DFT results

We ran r²SCAN on Ag2PbSnS2Se2 in C2 and found that its mean electronic dielectric constant ε∞ is 8.180 and its n_avg (long-wavelength limit, mean over directions) is 2.860.

We ran GGA-PBEsol on MgIn2O4 in P2_1/m and found that its mean electronic dielectric constant ε∞ is 4.273 and its n_avg (long-wavelength limit, mean over directions) is 2.067.

When K2GeCl6 in I4/m (+4.5% [100]/[001] shear strain) is calculated with N12, the mean electronic dielectric constant ε∞ is 2.849 and the n_avg (long-wavelength limit, mean over directions) is 1.688.

When Rb2RuO2Cl4 in I4/mmm is calculated with GGA-PBEsol, the mean electronic dielectric constant ε∞ is 3.061 and the n_avg (long-wavelength limit, mean over directions) is 1.750.

We ran GGA-PBEsol on CsRb3Br3I in Amm2 and found that its mean electronic dielectric constant ε∞ is 2.680 and its n_avg (long-wavelength limit, mean over directions) is 1.637.

When Sc2SSeH2 in P-3m1 is calculated with r²SCAN (remark: doubtful), the mean electronic dielectric constant ε∞ is 10.15 and the n_avg (long-wavelength limit, mean over directions) is 3.186.

We ran GAM on HfThCl8 in I-4m2 (biaxial ε∥ = +0.5%, (110) plane) and found that its mean electronic dielectric constant ε∞ is 3.954 and its n_avg (long-wavelength limit, mean over directions) is 1.988.

We ran GGA-PBEsol on Ba2LuBiO6 in Fm-3m and found that its mean electronic dielectric constant ε∞ is 5.145, its n_avg (long-wavelength limit, mean over directions) is 2.268 and its ne − no is 0.000.

When MgBeSi2As4 in I-4 is calculated with GGA-PBEsol (remark: doubtful), the mean electronic dielectric constant ε∞ is 11.05 and the n_avg (long-wavelength limit, mean over directions) is 3.324.

When Zn4S2SeTe in Pm (+0.8% uniaxial strain parallel to [100]) is calculated with GGA-PBEsol (remark: doubtful), the mean electronic dielectric constant ε∞ is 7.152 and the n_avg (long-wavelength limit, mean over directions) is 2.674.

When Zn3CdO2S2 in C2 (biaxial ε∥ = +1%, (001) plane) is calculated with GGA-PBEsol (remark: doubtful), the mean electronic dielectric constant ε∞ is 6.377 and the n_avg (long-wavelength limit, mean over directions) is 2.525.

We ran GGA-PBEsol on CsCd2BO3Cl2 in R32 and found that its mean electronic dielectric constant ε∞ is 2.582, its n_avg (long-wavelength limit, mean over directions) is 1.607 and its ne − no is -0.017.